Simulation summary

Crystal  System  Method  Remark  Result
α-cristobalite SiO2(101) with 4.9 single silanols per nm²  band of the Si-O stretch of OH bonded to Si (mixed with the motion of the slab's own bonds; one mode per cell) at the reacting site after the step O-H* + SiMe3Cl → O-SiMe2Cl* + CH4, 1.6 nm² cell  r2SCAN+rVV10  the product may have lower forms  mean bond length ⟨r⟩ of the stretching bonds 1.619 Å; longitudinal Cartesian force constant between the bonded atoms 28.4 eV/Å²; assigned motion's contribution to the vibrational band 58 %
otherwise H-covered Si(110)  band of the Ge-Si stretch of SiH bonded to two Cl and Ge (mixed with the skeletal bend at SiH bonded to two Cl and Ge; one mode per cell) at the reacting site after the step SiH2Cl2(g) → SiHCl2* + H* (at two bonded surface atoms (bare Ge and bare Ge)), 1.3 nm² cell  DFT-PBEsol  the product may have lower forms  mean bond length ⟨r⟩ of the stretching bonds 2.400 Å